Computed values

Fe₄PtNi₃ (#12)
functional: DFT-PBEsol
ΔH_f: -0.09 eV per atom